Simulation summary

With r2SCAN with the RPA's correction, we obtain for L12 MnNi₃ a mean energy of a vacancy set including the random-phase approximation correction of 1.90 eV.
Calculations on the (011̄8) surface of AlAsSZn (No. 160) with r2SCAN+rVV10 yield a γ_surf of 0.8 J/m².
Calculations on LaRh (No. 194) with DFT (r2SCAN) yield a phonon-limited resistivity at room temperature along the most conductive direction (r2SCAN) of 21.42 μΩ·cm, a resistivity anisotropy ρ_max/ρ_min (r2SCAN) of 1.17, a phonon-limited resistivity at 77 K from the Ziman formula (r2SCAN) of 4.82 μΩ·cm, a temperature coefficient of the phonon-limited resistivity at room temperature in r2SCAN of 0.342 % per K, a r2SCAN Drude scattering time τ at room temperature of 22.3 fs and a r2SCAN plasma frequency of 3.12 eV.
With DFT (r2SCAN), we obtain for the (111) surface of Ca₃CdF₈ (No. 221) a γ_surf of 0.5 J/m².
With r2SCAN+rVV10, we obtain for BaSb3 (C2/m) a density ρ of 5.97 g/cc, a signed distance to the hull of all other phases (positive above) of -18 meV per atom, a cohesive energy of 3.33 eV atom⁻¹ and a DOS at E_F of 0.12 per eV per atom.
With r2SCAN+rVV10, we obtain for CsTa₈Te₁₂ (No. 2) a bulk elastic modulus of 22 GPa.
Calculations on MgNb2Ir2Zn3 (I-42d) with DFT (r2SCAN) yield a formation energy of -0.4 eV atom⁻¹.
With DFT (r2SCAN), we obtain for Rb₂S₈Sn₂Zn₃ (No. 66) a magnetic moment per atom of 0.0 μ_B/atom.